| Compound | Symmetry | Case | Method | Result |
|---|---|---|---|---|
| ZnRh2CaSr | #44 | - | PBEsol+DMFT | maximum long-time d-shell magnetic moment in the paramagnetic phase 0.051 Bohr magnetons; largest instantaneous d-shell magnetic moment 0.969 Bohr magnetons; effective mass enhancement 1.089 |
| L21 InPd2Mn | - | +0.75% (001) biaxial strain | PBEsol+DMFT | maximum long-time d-shell magnetic moment in the paramagnetic phase 4.024 Bohr magnetons; largest instantaneous d-shell magnetic moment 4.101 Bohr magnetons |